First-principles data

Formula & Symmetry & Theory & Result \\
\hline
NdCoAsO & No. 129 & DFT-r2SCAN & average Bader charge of Nd 2.05 e; average Bader charge of Co 0.06 e; average Bader charge of As -0.73 e; average Bader charge of O -1.38 e \\
Sr$_{3}$Rh$_{4}$Ga$_{2}$ & No. 12 & DFT-r2SCAN & average Bader charge of Sr 1.31 e; average Bader charge of Rh -1.01 e; average Bader charge of Ga 0.07 e \\
K2FeO3 & C2/c & r2SCAN+U & average Bader charge of K 0.84 e; average Bader charge of Fe 1.83 e; average Bader charge of O -1.17 e \\
MgIn$_{3}$Sn$_{2}$ & No. 65 & DFT-r2SCAN & average Bader charge of Mg 1.44 e; average Bader charge of In -0.23 e; average Bader charge of Sn -0.37 e \\
SbF3 & Ama2 & r2SCAN+rVV10 & average Bader charge of Sb 2.28 e; average Bader charge of F -0.76 e \\
Nb$_{5}$Pt & No. 65 & DFT-r2SCAN & average Bader charge of Nb 0.37 e; average Bader charge of Pt -1.85 e \\
AgBi & No. 194 & r2SCAN+rVV10 & average Bader charge of Ag -0.17 e; average Bader charge of Bi 0.17 e \\
VMoIrSi & No. 216 & DFT-r2SCAN & average Bader charge of V 1.13 e; average Bader charge of Mo 0.04 e; average Bader charge of Ir -1.49 e; average Bader charge of Si 0.31 e \\
Sc$_{2}$Fe$_{3}$Co & No. 166 & DFT-r2SCAN & average Bader charge of Sc 1.43 e; average Bader charge of Fe -0.63 e; average Bader charge of Co -0.96 e \\
Na2Mn2VTe6 & C2/m & r2SCAN+rVV10 & average Bader charge of Na 0.84 e; average Bader charge of Mn 0.94 e; average Bader charge of V 1.17 e; average Bader charge of Te -0.79 e \\
MgCo3P2 & C2/m & DFT-r2SCAN & average Bader charge of Mg 1.68 e; average Bader charge of Co -0.04 e; average Bader charge of P -0.78 e \\
SrLa$_{14}$Mg & No. 123 & DFT-r2SCAN & average Bader charge of Sr 0.84 e; average Bader charge of La -0.02 e; average Bader charge of Mg -0.55 e \\
Cs$_{3}$Eu$_{2}$Cl$_{9}$ & No. 164 & r2SCAN+rVV10 & average Bader charge of Cs 0.88 e; average Bader charge of Eu 1.96 e; average Bader charge of Cl -0.73 e \\
SrNi$_{4}$Ge$_{2}$ & No. 140 & DFT-r2SCAN & average Bader charge of Sr 1.32 e; average Bader charge of Ni -0.23 e; average Bader charge of Ge -0.19 e \\
NaTa(AsO$_{4}$)$_{2}$ & No. 12 & DFT-r2SCAN & average Bader charge of Na 0.91 e; average Bader charge of Ta 3.12 e; average Bader charge of As 2.86 e; average Bader charge of O -1.22 e \\
ZrVAl & P4mm & DFT-r2SCAN & average Bader charge of Zr 0.75 e; average Bader charge of V -0.06 e; average Bader charge of Al -0.69 e \\